DFT results

Sr₂In₂Ga (C2/m)
functional: r2SCAN
absorptive part of the interband relative permittivity at 0.5 eV: 22
absorptive part of the interband relative permittivity at 0.75 eV: 21
absorptive part of the interband relative permittivity at 1 eV: 19
absorptive part of the interband relative permittivity at 1.25 eV: 21
absorptive part of the interband relative permittivity at 1.5 eV: 26
absorptive part of the interband relative permittivity at 2 eV: 25

BaPd₂InSn (P4/nmm)
functional: r2SCAN
absorptive part of the interband relative permittivity at 0.5 eV: 56
absorptive part of the interband relative permittivity at 0.75 eV: 46
absorptive part of the interband relative permittivity at 1 eV: 46
absorptive part of the interband relative permittivity at 1.25 eV: 35
absorptive part of the interband relative permittivity at 1.5 eV: 20
absorptive part of the interband relative permittivity at 2 eV: 9.3

ScZrPd (P4mm)
functional: r2SCAN
absorptive part of the interband relative permittivity at 3 eV: 8.2
absorptive part of the interband relative permittivity at 5 eV: 10

Ti₆Pt₇Ga₁₆ (Fm3̄m)
functional: r2SCAN
absorptive part of the interband relative permittivity at 0.5 eV: 57
absorptive part of the interband relative permittivity at 0.75 eV: 49
absorptive part of the interband relative permittivity at 1 eV: 32
absorptive part of the interband relative permittivity at 1.25 eV: 24
absorptive part of the interband relative permittivity at 1.5 eV: 24
absorptive part of the interband relative permittivity at 2 eV: 30

Hf₆CoSi₂ (P6̄2m)
functional: r2SCAN
absorptive part of the interband relative permittivity at 3 eV: 15
absorptive part of the interband relative permittivity at 5 eV: 8.8

La6ZnSe5 (C2/m)
functional: r²SCAN+rVV10
absorptive part of the interband relative permittivity at 3 eV: 4.4
absorptive part of the interband relative permittivity at 5 eV: 7.0

Ba₆Au₅P (Immm)
functional: r2SCAN
absorptive part of the interband relative permittivity at 3 eV: 4.2
absorptive part of the interband relative permittivity at 5 eV: 5.6

Zr₃NiRh₂Zn₃ (P6̄2m)
functional: r2SCAN
absorptive part of the interband relative permittivity at 0.5 eV: 119
absorptive part of the interband relative permittivity at 0.75 eV: 64
absorptive part of the interband relative permittivity at 1 eV: 39
absorptive part of the interband relative permittivity at 1.25 eV: 23
absorptive part of the interband relative permittivity at 1.5 eV: 23
absorptive part of the interband relative permittivity at 2 eV: 25